First-principles data

- cubic BAs in F-43m, C on As's site next to a vacancy of B, charge 0, C3v symmetry: r2SCAN meta-GGA (remark: another spin is lower in r2SCAN) average C–B bond length (3 bonds of the defect C, 64-site supercell, single k-point) 1.622 Å, net integrated spin magnetization 2 μ_B